DFT results

Crystal; Space group; Method; Result
C4H10CaN2O10; C2/c, No. 15; r2SCAN+rVV10; "mean Bader effective charge QB of Ca 1.66 e; mean Bader effective charge QB of C 0.49 e; mean Bader effective charge QB of O -0.83 e; mean Bader effective charge QB of N 0.88 e; mean Bader effective charge QB of H 0.29 e"
FrHgSbTe3; P2_1/m, No. 11; r2SCAN+rVV10; "mean Bader effective charge QB of Fr 0.78 e; mean Bader effective charge QB of Hg 0.12 e; mean Bader effective charge QB of Sb 0.69 e; mean Bader effective charge QB of Te -0.53 e"
PdC6N2H18Cl2; C2/m, No. 12; r2SCAN+rVV10; "mean Bader effective charge QB of N -1.06 e; mean Bader effective charge QB of H 0.11 e; mean Bader effective charge QB of Pd 0.71 e; mean Bader effective charge QB of C 0.11 e; mean Bader effective charge QB of Cl -0.59 e"
BaRh2Ga5; Immm; DFT (r2SCAN); "mean Bader effective charge QB of Ba 1.23 e; mean Bader effective charge QB of Rh -1.08 e; mean Bader effective charge QB of Ga 0.19 e"
Sr2CuNpO6; C2/m; r2SCAN+U; "mean Bader effective charge QB of Sr 1.64 e; mean Bader effective charge QB of Cu 1.23 e; mean Bader effective charge QB of Np 2.71 e; mean Bader effective charge QB of O -1.20 e"
ZrCo4Zn; F-43m, No. 216; DFT (r2SCAN); "mean Bader effective charge QB of Zr 1.55 e; mean Bader effective charge QB of Co -0.41 e; mean Bader effective charge QB of Zn 0.07 e"
PtAg3; P4/mmm, No. 123; DFT (r2SCAN); "mean Bader effective charge QB of Pt -0.31 e; mean Bader effective charge QB of Ag 0.10 e"
TaAu3Zn2; P4/mmm, No. 123; DFT (r2SCAN); "mean Bader effective charge QB of Ta 1.20 e; mean Bader effective charge QB of Au -0.78 e; mean Bader effective charge QB of Zn 0.56 e"
Ti4ZnC3; P6_3/mmc, No. 194; DFT (r2SCAN); "mean Bader effective charge QB of Ti 1.65 e; mean Bader effective charge QB of Zn -0.87 e; mean Bader effective charge QB of C -1.91 e"
CsGdCdSe3; Cmcm, No. 63; r2SCAN+rVV10; "mean Bader effective charge QB of Cs 0.81 e; mean Bader effective charge QB of Gd 1.87 e; mean Bader effective charge QB of Cd 0.65 e; mean Bader effective charge QB of Se -1.11 e"
MgGa2S4 (magnesium thiogallate); I-4, No. 82; DFT (r2SCAN); "mean Bader effective charge QB of Mg 1.68 e; mean Bader effective charge QB of Ga 1.32 e; mean Bader effective charge QB of S -1.08 e"
Y5C2I9; P2_1/c, No. 14; r2SCAN+rVV10; "mean Bader effective charge QB of Y 1.86 e; mean Bader effective charge QB of C -1.54 e; mean Bader effective charge QB of I -0.69 e"